| Crystal | Space group | System | Functional | Result |
|---|---|---|---|---|
| ordered Sc0.5Ga0.5N | R3m | at the lattice parameters of ScInN2 | PBEsol | nearest-neighbor distance averaged over all atoms 2.080 Å; average nearest-neighbor distance at the 4-coordinate Ga site 2.102 Å |
| VH2 (vanadium hydride) | Fm-3m | at the lattice parameters of NbH2 | PBEsol | nearest-neighbor distance averaged over all atoms 1.956 Å; average nearest-neighbor distance at the 8-coordinate V site 1.956 Å |